{"formula": "bare Cu(100) surface versus a methylated amorphous SiO₂ surface used to model SiOCH, with 2.8 Si-CH₃ and 1.4 OH per nm²", "case": "initial uptake of bis(ethylcyclopentadienyl)ruthenium with no inhibitor, precursor partial pressure 10 Pa", "xc": "transition-state theory on rev-vdW-DF2//r2SCAN+rVV10 (no better than guessing on published processes)", "remark": "this method missed its lab check on sticking probabilities; first steps on ideal surfaces, not a film's selectivity; one patch of a glass that a learned potential made; the limits are for a further step that takes 1 s or no time; the slab may have a lower form; this approach missed its lab check on selectivity; uptake on Cu(100) may be too high; uptake on SiOCH may be too high", "lower limit of log10 of the uptake rate on Cu(100) over that on SiOCH (150 °C)": 12.4, "upper limit of log10 of the uptake rate on Cu(100) over that on SiOCH (150 °C)": 15.3}